Calculations on boron on a lattice site (BGe) in Ge (expt. lattice, Q = -1) with r2SCAN yield a ⟨q_Bader⟩ over 4 Ge atoms at 2.1 Å from the defect centre of 0.12 e, a ⟨q_Bader⟩ over 11 Ge atoms at 3.9 Å from the defect centre of -0.01 e and a ⟨q_Bader⟩ over 4 Ge atoms at 4.7 Å from the defect centre of -0.01 e.